Calculated properties

reaction cyclo[CH2CHCHCHCHCH]* → C6H6* + H* on Mo/N-terminated β-Mo2N(001) by harmonic transition-state theory on rev-vdW-DF2 (remark: this method missed its lab check on barriers) → log10 kf(200 °C) in s⁻¹ 11.7, log10 kf(300 °C) in s⁻¹ 11.9, log10 kf(400 °C) in s⁻¹ 12.1, log₁₀(k_−1/s⁻¹), reverse step, per site with θ = 1 for each reacting adsorbate, T = 300 °C 4.2
CH3N(CH2)CHO* dissociation into CH3NCHO* and CH2* on Cu(111) by harmonic transition-state theory on RPBE//rev-vdW-DF2 → log10 kf(200 °C) in s⁻¹ -0.9, log10 kf(300 °C) in s⁻¹ 1.5, log10 kf(400 °C) in s⁻¹ 3.3, log₁₀(k_−1/s⁻¹), reverse step, per site with θ = 1 for each reacting adsorbate, T = 300 °C 3.9
CH3CO* dissociation into CH3* and CO* on Ir(211) by harmonic transition-state theory on optB88-vdW//rev-vdW-DF2 (remark: the same calculation in rev-vdW-DF2 missed its lab check on barriers) → log10 kf(200 °C) in s⁻¹ 3.7, log10 kf(300 °C) in s⁻¹ 5.4, log10 kf(400 °C) in s⁻¹ 6.6, log₁₀(k_−1/s⁻¹), reverse step, per site with θ = 1 for each reacting adsorbate, T = 300 °C -2.4
surface reaction CH3CHCH2_ads → CH2CHCH2_ads + H_ads on single-crystal Rh(111) by harmonic transition-state theory on optB88-vdW//rev-vdW-DF2 (remark: the same calculation in rev-vdW-DF2 missed its lab check on barriers) → log10 kf(200 °C) in s⁻¹ 8.9, log10 kf(300 °C) in s⁻¹ 9.5, log10 kf(400 °C) in s⁻¹ 10.0, log₁₀(k_−1/s⁻¹), reverse step, per site with θ = 1 for each reacting adsorbate, T = 300 °C 6.3, log10 of the fraction of gas-phase collisions with the surface that lead to reaction at 300 °C 0.0
surface reaction MoO2Br2* + Si* → MoO2Br* + SiBr* on the Si-terminated Mo3Si(110) surface by harmonic transition-state theory on r2SCAN+rVV10//rev-vdW-DF2 (remark: the same calculation in rev-vdW-DF2 missed its lab check on barriers; the saddle has no imaginary mode on a rigid slab; the barrier may be too low, as DFT didn't follow the whole path) → log10(kf/s⁻¹) at 200 °C, per site at unit coverages 2.6, log10(kf/s⁻¹) at 300 °C, per site at unit coverages 4.3, log10(kf/s⁻¹) at 400 °C, per site at unit coverages 5.5, log₁₀(k_−1/s⁻¹), reverse step, per site with θ = 1 for each reacting adsorbate, T = 300 °C 6.4
splitting of surface-bound HCl into adsorbed chlorine and hydrogen atoms on Mo(321) by harmonic transition-state theory on RPBE//rev-vdW-DF2 (remark: no saddle, as the path falls straight to the products) → log10 kf(200 °C) in s⁻¹ 12.7, log10 kf(300 °C) in s⁻¹ 12.7, log10 kf(400 °C) in s⁻¹ 12.7, log₁₀(k_−1/s⁻¹), reverse step, per site with θ = 1 for each reacting adsorbate, T = 300 °C -11.0, log10 of the fraction of gas-phase collisions with the surface that lead to reaction at 300 °C -2.4
CH3NH2* → CH2NH2* + H* on the N-terminated ε-TaN(10-11) surface by harmonic transition-state theory on RPBE//rev-vdW-DF2 → log10 kf(200 °C) in s⁻¹ 1.9, log10 kf(300 °C) in s⁻¹ 3.7, log10 kf(400 °C) in s⁻¹ 5.0, log₁₀(k_−1/s⁻¹), reverse step, per site with θ = 1 for each reacting adsorbate, T = 300 °C 0.4, log10 of the fraction of gas-phase collisions with the surface that lead to reaction at 300 °C -2.5
AlHCl(a) → AlH(a) + Cl(a) on Al3Sc(111)-Al/Sc by harmonic transition-state theory on r2SCAN+rVV10//rev-vdW-DF2 (remark: the same calculation in rev-vdW-DF2 missed its lab check on barriers) → log10 kf(200 °C) in s⁻¹ 9.8, log10 kf(300 °C) in s⁻¹ 10.3, log10 kf(400 °C) in s⁻¹ 10.7, log₁₀(k_−1/s⁻¹), reverse step, per site with θ = 1 for each reacting adsorbate, T = 300 °C 10.3
elementary step SiHOH* → SiOH* + H* on Si-terminated MoSi2(10-11) (hexagonal phase) by harmonic transition-state theory on rev-vdW-DF2 (remark: this method missed its lab check on barriers; the saddle has no imaginary mode on a rigid slab) → log10 kf(200 °C) in s⁻¹ 11.5, log10 kf(300 °C) in s⁻¹ 11.9, log10 kf(400 °C) in s⁻¹ 12.2, log₁₀(k_−1/s⁻¹), reverse step, per site with θ = 1 for each reacting adsorbate, T = 300 °C 8.5
reaction Pt(MeCp)(CH3)2* → Pt(CH3)2* + (MeCp)* on Si-terminated PtSi(011) (axes b < a < c) by harmonic transition-state theory on rev-vdW-DF2 (remark: this method missed its lab check on barriers; the barrier may be far too high, as the path may not begin at the reactant's lowest pose) → log10 kf(200 °C) in s⁻¹ 6.2, log10 kf(300 °C) in s⁻¹ 7.4, log10 kf(400 °C) in s⁻¹ 8.2
elementary step SiClF3* + * → SiClF2* + F* on NbSi2(10-12) with Si termination by harmonic transition-state theory on RPBE//rev-vdW-DF2 (remark: the reactant is unbound in this method, so this means little) → log10 kf(200 °C) in s⁻¹ 2.4, log10 kf(300 °C) in s⁻¹ 4.1, log10 kf(400 °C) in s⁻¹ 5.2
reaction Ru(C6H6)(tmm)* → Ru(C6H6)* + tmm* on Ru(0001), tmm: trimethylenemethane by harmonic transition-state theory on r2SCAN+rVV10//rev-vdW-DF2 (remark: the same calculation in rev-vdW-DF2 missed its lab check on barriers; the path may rise further; only an estimate, as no saddle converged) → log10 kf(200 °C) in s⁻¹ -5.5, log10 kf(300 °C) in s⁻¹ -2.5, log10 kf(400 °C) in s⁻¹ -0.4, log₁₀(k_−1/s⁻¹), reverse step, per site with θ = 1 for each reacting adsorbate, T = 300 °C -27.7, log10 of the fraction of gas-phase collisions with the surface that lead to reaction at 300 °C -0.8
H loss from BHN(C(CH3)(NCH3))(CH3)* to give BN(C(CH3)(NCH3))(CH3)* + H* on the Ni(111) facet by harmonic transition-state theory on rev-vdW-DF2 (remark: this method missed its lab check on barriers) → log10 kf(200 °C) in s⁻¹ 13.0, log10 kf(300 °C) in s⁻¹ 13.1, log10 kf(400 °C) in s⁻¹ 13.1, log₁₀(k_−1/s⁻¹), reverse step, per site with θ = 1 for each reacting adsorbate, T = 300 °C 8.9
elementary step SiCl4* + * → SiCl3* + Cl* on NiSi2(111) with Si termination by harmonic transition-state theory on rev-vdW-DF2 (remark: this method missed its lab check on barriers) → log10 kf(200 °C) in s⁻¹ 5.9, log10 kf(300 °C) in s⁻¹ 7.0, log10 kf(400 °C) in s⁻¹ 7.8, log₁₀(k_−1/s⁻¹), reverse step, per site with θ = 1 for each reacting adsorbate, T = 300 °C -2.3, log10 of the fraction of gas-phase collisions with the surface that lead to reaction at 300 °C -5.6
reaction SiCH3* → CH3* + Si* on Si-terminated IrSi(011) (axes b < a < c) by harmonic transition-state theory on rev-vdW-DF2 (remark: this method missed its lab check on barriers) → log10 kf(200 °C) in s⁻¹ 0.1, log10 kf(300 °C) in s⁻¹ 2.2, log10 kf(400 °C) in s⁻¹ 3.8, log₁₀(k_−1/s⁻¹), reverse step, per site with θ = 1 for each reacting adsorbate, T = 300 °C 1.4
elementary step CH2CHCHC* + * → CHCHCHC* + H* on CoSi2(111) with Si termination by harmonic transition-state theory on optB88-vdW//rev-vdW-DF2 (remark: the same calculation in rev-vdW-DF2 missed its lab check on barriers) → log10 kf(200 °C) in s⁻¹ 7.6, log10 kf(300 °C) in s⁻¹ 8.5, log10 kf(400 °C) in s⁻¹ 9.2, log₁₀(k_−1/s⁻¹), reverse step, per site with θ = 1 for each reacting adsorbate, T = 300 °C 7.5